DFT results

## Mg2SeS [R-3m, rhombohedral], electrons
r2SCAN+SOC results
thermopower S with 1e+18 carriers/cm³ at 900 K: -593 uV/K
thermopower S with 1e+19 carriers/cm³ at 900 K: -396 uV/K
thermopower S with 1e+20 carriers/cm³ at 900 K: -206 uV/K
thermopower S with 1e+21 carriers/cm³ at 900 K: -68 uV/K

## double perovskite LiLa2SbO6, electrons
r2SCAN+SOC results
thermopower S with 1e+18 carriers/cm³ at 900 K: -672 uV/K
thermopower S with 1e+19 carriers/cm³ at 900 K: -474 uV/K
thermopower S with 1e+20 carriers/cm³ at 900 K: -280 uV/K
thermopower S with 1e+21 carriers/cm³ at 900 K: -109 uV/K

## rubidium bromate [R3m, rhombohedral], electrons
HSE06+SOC results
thermopower S with 1e+18 carriers/cm³ at 900 K: -657 uV/K
thermopower S with 1e+19 carriers/cm³ at 900 K: -460 uV/K
thermopower S with 1e+20 carriers/cm³ at 900 K: -272 uV/K
thermopower S with 1e+21 carriers/cm³ at 900 K: -127 uV/K

## PrBi [Fm-3m], electrons
DFT-HSE06 results
thermopower S with 1e+18 carriers/cm³ at 900 K: -10 uV/K
thermopower S with 1e+19 carriers/cm³ at 900 K: -10 uV/K
thermopower S with 1e+20 carriers/cm³ at 900 K: -12 uV/K
thermopower S with 1e+21 carriers/cm³ at 900 K: -26 uV/K

## MgZnPtO4 (magnesium zinc platinum oxide) [Imma, orthorhombic], electrons
r2SCAN+SOC results
thermopower S with 1e+18 carriers/cm³ at 900 K: -678 uV/K
thermopower S with 1e+19 carriers/cm³ at 900 K: -481 uV/K
thermopower S with 1e+20 carriers/cm³ at 900 K: -298 uV/K
thermopower S with 1e+21 carriers/cm³ at 900 K: -149 uV/K

## Ca2BiVO6 (calcium bismuth vanadium oxide) [Cmc21, orthorhombic], holes
r2SCAN+SOC results
thermopower S with 1e+18 carriers/cm³ at 900 K: 776 uV/K
thermopower S with 1e+19 carriers/cm³ at 900 K: 577 uV/K
thermopower S with 1e+20 carriers/cm³ at 900 K: 378 uV/K
thermopower S with 1e+21 carriers/cm³ at 900 K: 176 uV/K

## MgAl2O4 spinel [Fd-3m], electrons
r2SCAN+SOC results
thermopower S with 1e+18 carriers/cm³ at 900 K: -517 uV/K
thermopower S with 1e+19 carriers/cm³ at 900 K: -321 uV/K
thermopower S with 1e+20 carriers/cm³ at 900 K: -142 uV/K

## Ba2CaMoO6 [Fm-3m], electrons
r2SCAN+SOC results
thermopower S with 1e+18 carriers/cm³ at 900 K: -743 uV/K
thermopower S with 1e+19 carriers/cm³ at 900 K: -545 uV/K
thermopower S with 1e+20 carriers/cm³ at 900 K: -348 uV/K
thermopower S with 1e+21 carriers/cm³ at 900 K: -162 uV/K

## Cd4ZnTe5 (cadmium zinc telluride) [R3m, rhombohedral], electrons
HSE06+SOC results
thermopower S with 1e+18 carriers/cm³ at 900 K: -358 uV/K
thermopower S with 1e+19 carriers/cm³ at 900 K: -176 uV/K
thermopower S with 1e+20 carriers/cm³ at 900 K: -58 uV/K

## Ba6ZrO8 (barium zirconium oxide) [Fm-3m, cubic], holes
r2SCAN+SOC results
thermopower S with 1e+18 carriers/cm³ at 900 K: 829 uV/K
thermopower S with 1e+19 carriers/cm³ at 900 K: 631 uV/K
thermopower S with 1e+20 carriers/cm³ at 900 K: 433 uV/K
thermopower S with 1e+21 carriers/cm³ at 900 K: 239 uV/K

## C14H12CdN8S2 [P-1, triclinic], electrons
r2SCAN+SOC results
remark: The electrons are so heavy that they may hop rather than move in bands, which the calculation assumes
thermopower S with 1e+18 carriers/cm³ at 900 K: -746 uV/K
thermopower S with 1e+19 carriers/cm³ at 900 K: -548 uV/K
thermopower S with 1e+20 carriers/cm³ at 900 K: -348 uV/K
thermopower S with 1e+21 carriers/cm³ at 900 K: -136 uV/K

## CaGaGe (calcium gallium germanide) [P63/mmc, hexagonal], electrons
r2SCAN+SOC results
remark: The undoped crystal's own electrons and holes change the coefficient by 10 μV/K or more up to 10²¹ per cm³ at 300 K, up to 10²¹ at 600 K and up to 10²¹ at 900 K, and the second set's often at heavier doping and lower temperature too. Those values hang on the overlap, and on giving electrons and holes the same relaxation time. r2SCAN can close a real gap. HSE06 gives these bands no gap
thermopower S with 1e+18 carriers/cm³ at 900 K: -43 uV/K
thermopower S with 1e+19 carriers/cm³ at 900 K: -43 uV/K
thermopower S with 1e+20 carriers/cm³ at 900 K: -43 uV/K
thermopower S with 1e+21 carriers/cm³ at 900 K: -42 uV/K